Computed values

crystal & space group & case & theory & remark & specific surface energy [J/m^2] \\
\hline
(110)-oriented CuGaAl surface & F$\bar{4}$3m & - & r²SCAN & - & 1.27 \\
(110)-oriented Ag$_{3}$PS$_{4}$ surface & Pmn2$_{1}$ & - & r²SCAN & - & 0.22 \\
CaAl2SiN4 & P3121 & (10-10) surface & r²SCAN & - & 2.31 \\
(01$\bar{1}$4)-oriented Ca$_{4}$Mg$_{2}$Sb$_{2}$S$_{3}$ surface & P$\bar{3}$m1 & - & r2SCAN+rVV10 & may be polar & 0.68 \\
(001)-oriented CsCuZrSe$_{3}$ surface & Cmcm & - & r²SCAN & - & 0.37 \\
LiCa2ZnAsTe2 & R3m & (11-20) surface & r²SCAN & - & 0.57 \\
NaSr$_{2}$(SO$_{4}$)(SeO$_{4}$)(OH) & P3$_{1}$21 & (10$\bar{1}$2)-oriented surface & r²SCAN & - & 0.53 \\
Ti2O & Pnnm & (110) surface & r²SCAN & - & 2.29 \\
(110)-oriented BaW$_{3}$ReN$_{5}$ surface & P4mm & - & r2SCAN+rVV10 & - & 1.75 \\
Rh5Bi8 & P-1 & (10-1) surface & r2SCAN+rVV10 & - & 0.72 \\
(10$\bar{1}$0)-oriented TiNiRh$_{2}$ surface & P6$_{3}$/mmc & - & r²SCAN & - & 2.45 \\
(110)-oriented NiPdBe surface & P4/nmm & - & r2SCAN+rVV10 & - & 2.28 \\
(102)-oriented orthorhombic PdSn surface & - & - & r²SCAN & - & 1.06 \\
(101)-oriented CsAlSb$_{4}$ surface & Pnma & - & r²SCAN & - & 0.42 \\
(120)-oriented cation-ordered wurtzite Zn$_{3}$WN$_{4}$ surface & - & - & r²SCAN & - & 1.07 \\
(1$\bar{1}$0)-oriented MnGa$_{2}$ surface & P$\bar{1}$ & - & r²SCAN & - & 0.87 \\
InSbSe3 & P21/m & (001) surface & r2SCAN+rVV10 & - & 0.15 \\
(102)-oriented YScO$_{3}$ surface & Pnma & - & r²SCAN & - & 1.63 \\
(001)-oriented Al$_{4}$Sn$_{3}$Ta$_{3}$S$_{20}$ surface & P1 & - & r²SCAN & - & 0.04 \\
Zn3CoSe4 & P-4m2 & (114) surface & r²SCAN & - & 0.49 \\
(10$\bar{1}$1)-oriented TiS$_{2}$ surface & P$\bar{3}$m1 & - & r²SCAN & - & 0.47 \\
(0001)-oriented NdBeB$_{2}$ON$_{3}$ surface & P31c & - & r²SCAN & may be polar & 1.23 \\
NaRhSi2O6 & C2/c & (11-1) surface & r²SCAN & - & 1.39 \\
(100)-oriented Zn$_{5}$Ga$_{16}$Sn$_{3}$As$_{24}$ surface & P2 & - & r²SCAN & - & 0.70 \\